Computed values

## TiMo [Cmme, no. 67]
LDA results
formation energy from the elements: 0.0 eV/atom

## Ti4Ru5Ni [P4/mmm, no. 123], biaxially strained by -1% in the (110) plane
PET-OMat-S (machine-learned potential) results
average volume per atom: 14 Å^3/atom